CdZn$_{4}$SSe$_{4}$ (space group No. 44) was studied in DFT-PBEsol, where its electron effective mass equals 0.10 m_e.

Within DFT (LDA), In$_{2}$Ga$_{2}$AlN$_{5}$ (space group No. 44) (biaxially strained by -1% in the (001) plane) is found to have an electron effective mass of 0.13 m_e.